First-principles data

hybrid DFT (HSE06) predicts that Ge$_{3}$Si in P-6m2 (-1% axial strain in the [0001] direction) has a calculated minimum direct band gap of 0.814 eV. r²SCAN0 predicts that LaGaSc$_{2}$O$_{6}$ in R3 has a calculated minimum direct band gap of 7.341 eV. PBE+D3(BJ) gives SnSiO4 in C2221 (+2% biaxial strain in the (001) plane) a calculated minimum direct band gap of 3.111 eV. GW (G0W0 from PBE) gives zinc blende cadmium sulfide (-1.5% biaxial (110) strain at constant perpendicular cell length) a calculated minimum direct band gap of 1.986 eV. Experiment gives unstrained CdS (sphalerite, F-43m) a band gap of 2.42 eV (298 K).